{"formula": "Mo3 S7 Se1 V1", "sg": "No. 156", "case": "(0001)-plane biaxial strain: -0.5%", "xc": "HSE06 hybrid DFT", "magnetic moment per atom [Bohr magnetons per atom]": 0.08}
{"formula": "ordered W0.5Mo0.5S2", "sg": "No. 12", "case": "at 1.5 GPa", "xc": "GFN1-xTB (tight binding)", "orientationally averaged effective hole mass (harmonic average) [m₀]": 0.759}
{"formula": "ordered In0.5Ga0.5P0.25Sb0.25As0.5", "sg": "No. 5", "case": "at 2 GPa", "xc": "DFT (PBE)", "longest Sb bond length in the first coordination shell [Å]": 2.792, "volume strain ε_V [%]": -3.522}
{"formula": "Li2 Mn1 O8 V3", "sg": "No. 159", "xc": "r2SCAN meta-GGA", "calculated gap between occupied and unoccupied bands at the sampled k-points (may overestimate the band gap, reported as 0 below 0.1 eV) [eV]": 0.57}
{"formula": "V3Si", "sg": "P63/mmc", "xc": "r2SCAN meta-GGA", "DOS near E_F (about ±0.2 eV) [states/eV per atom]": 0.804, "spin polarization around the Fermi energy [%]": -21.89, "maximum site-projected spin moment [μ_B]": 0.322}
{"formula": "wurtzite ZnS", "case": "(0001)-plane biaxial strain: +2.4%", "experiment": "unstrained ZnS (2H, P63mc): band gap = 3.91 eV (2 K, gap at Gamma)", "xc": "HSE06@PBE", "calculated E_g^dir [eV]": 3.016}
{"formula": "ZrW2TiSi4", "sg": "Pm", "case": "+1.5% biaxial strain in the (001) plane, other dimensions held", "xc": "DFT (PBEsol)", "DOS near E_F (about ±0.2 eV) [states/eV per atom]": 0.673}
{"formula": "C1 N3 Nb3 V1", "sg": "No. 25", "case": "under uniaxial strain of -2% in the [010] direction", "xc": "DFT (PBE)", "longest Nb bond length in the first coordination shell [Å]": 2.276, "average lateral strain [%]": 0.478}
{"formula": "C15 MgZn2", "experiment": "MgZn2 (phase not stated): band gap = 0 eV (metallic, no gap)", "xc": "optB88-vdW", "calculated electronic band gap [eV]": 0.00}
{"formula": "Cu2 In2 Ni1 Pd1", "sg": "No. 187", "xc": "DFT (PBE)", "DOS near E_F (about ±0.2 eV) [states/eV per atom]": 0.417}
{"formula": "ordered Sc0.5Ga0.5N", "sg": "No. 12", "case": "lattice parameters set to ScAlN2 values", "xc": "DFT (PBE)", "average nearest-neighbor distance [Å]": 2.115, "average of the 6 shortest interatomic distances from the Ga site [Å]": 2.132}
{"formula": "ordered In0.5Ga0.25Al0.25Sb", "sg": "No. 160", "xc": "DFT (PBEsol)", "formation energy per atom [eV atom⁻¹]": -0.07}
{"formula": "ordered ScIn0.5Al0.5O3", "sg": "No. 146", "case": "at 2 GPa", "xc": "DFT (PBEsol)", "lowest optical-branch frequency at the BZ center (negative for an imaginary mode) [cm⁻¹]": 167.1, "direction-averaged optical dielectric constant": 4.475, "polarization-averaged long-wavelength refractive index": 2.115, "signed birefringence (n_ε − n_ω)": -0.060}
{"formula": "Hf3ZrC3P", "sg": "Pmmm", "xc": "DFT-LDA", "DOS near E_F (about ±0.2 eV) [states/eV per atom]": 0.229}
{"formula": "Cu1 O1", "sg": "No. 131", "case": "(001)-plane biaxial strain: +3%", "xc": "PBEsol+D3(BJ)", "DOS near E_F (about ±0.2 eV) [states/eV per atom]": 0.542, "average v_F [10⁵ m/s]": 3.105}
{"formula": "Al1 H4 Tl1", "sg": "No. 140", "xc": "PW91", "volume per atom [Å3/atom]": 12.0}
{"formula": "AgCuS", "sg": "Pnma", "case": "+1% uniaxial strain along [010]", "experiment": "unstrained AgCuS (stromeyerite, Cmcm): density = 6.194 g/cm³ (X-ray density)", "xc": "DFT (PBE)", "lattice parameter a [Å]": 8.323, "lattice parameter b [Å]": 4.065, "c [Å]": 6.607, "crystal density [g/cm3]": 6.047, "average nearest-neighbor distance [Å]": 2.334, "shortest Cu–X distance (X in the first shell) [Å]": 2.263}
{"formula": "ordered GeS0.5Se0.5", "case": "two-dimensional structure, uniaxially strained in-plane by +2%, normal to a shortest lattice vector", "xc": "DFT (PBEsol)", "ionization energy [eV]": 4.45}
{"formula": "Ge1 Si2", "sg": "No. 164", "case": "biaxially strained by -3.6% in the (0001) plane, cell otherwise fixed", "xc": "Tersoff (force field)", "strain-induced change in total energy [meV/atom]": 41.31, "mean in-plane normal stress in the tension-positive convention [GPa]": -9.485}
{"formula": "Hf1 S1 Se1", "sg": "No. 10", "case": "(100)-plane biaxial strain: +2.25%", "xc": "GW (G0W0@LDA)", "calculated E_g^dir [eV]": 1.351}
{"formula": "PdSeS", "sg": "Pca21", "case": "-1.5% biaxial strain in the (001) plane", "xc": "rVV10", "lowest optical-branch frequency at the BZ center (negative for an imaginary mode) [cm⁻¹]": 30.73}
{"formula": "Nb3VO8", "sg": "Cmmm", "xc": "SevenNet-0 (machine-learned potential)", "remark": "not the ground state", "volume per atom [Å3/atom]": 12.1}
{"formula": "Co1 Si1 Ti1", "sg": "No. 62", "case": "sheared by +2.4% between the [100] and [010] axes", "xc": "DFT (PBEsol)", "DOS near E_F (about ±0.4 eV) [states/eV per atom]": 0.766, "strain-induced change in total energy [meV/atom]": 3.076, "σ_shear [GPa]": 3.230}
{"formula": "BaSrTi2O6", "sg": "Amm2", "case": "+0.75% uniaxial strain along [001]", "xc": "DFT-LDA", "CBM effective mass [m₀]": 0.61}
{"formula": "Ca1 Cd1 F4", "sg": "No. 129", "xc": "PBE+D3(BJ)", "CBM effective mass [m₀]": 0.63}
{"formula": "Co1 Ru4", "sg": "No. 166", "case": "(0001)-plane biaxial strain: -1.2%", "xc": "DFT (PBE)", "(0001) out-of-plane strain [%]": 0.560}
{"formula": "ordered MgGe0.5Si0.5N2", "sg": "No. 7", "case": "sheared by +4.5% between the [100] and [010] axes", "xc": "r2SCAN meta-GGA", "CBM effective mass [m₀]": 0.31}
{"formula": "Co3 Fe2 Ni3", "sg": "No. 115", "case": "(001)-plane biaxial strain: +1.5%", "xc": "DFT (PBEsol)", "(001) out-of-plane strain [%]": -1.849}
{"formula": "S4 Sn1 Ti1", "case": "two-dimensional structure, uniaxial strain of +1.5% parallel to the shortest primitive vector", "xc": "revPBE", "calculated electronic band gap [eV]": 0.22}
{"formula": "Al1 Cs1 O4 Si1", "sg": "No. 173", "xc": "DFT (PBE)", "crystal density [g/cm3]": 3.587, "average nearest-neighbor distance [Å]": 1.873, "lattice parameter a [Å]": 5.497, "c [Å]": 8.916, "average of the 9 shortest interatomic distances from the Cs site [Å]": 3.275}
{"formula": "ordered Ga0.5Al0.5P", "sg": "No. 115", "case": "under uniaxial strain of -0.75% in the [100] direction", "xc": "DFT (PBE)", "c [Å]": 5.520, "crystal density [g/cm3]": 3.166, "average nearest-neighbor distance [Å]": 2.379, "shortest Ga–X distance (X in the first shell) [Å]": 2.383, "longest Ga bond length in the first coordination shell [Å]": 2.388}
{"formula": "GaAlNAs", "sg": "P3m1", "xc": "PET-MAD-S 1.6 (machine-learned potential)", "volume per atom [Å3/atom]": 16.1}